First-principles data

Q: What does r²SCAN molecular dynamics give for the recoil ejection of SiCl from the surface of H-passivated Si(100)-2×1 (one H on every dimer atom) after H-to-Cl exchange at an areal density of 5.1 nm⁻² (whole SiCl group kicked along the outward surface normal, 3 Si–Si bonds to the surface, group's Si atom 1.93 Å below the topmost atom, 1.18 nm² cell, 0 K) (remark: not checked against measurements)?
A: The estimated final outward KE of escaped SiCl following a recoil of 9.554 eV is 0.16 eV, the estimated final outward KE of escaped SiCl following a recoil of 9.608 eV is 0.19 eV and the estimated final outward KE of escaped SiCl following a recoil of 11.32 eV is 2.79 eV.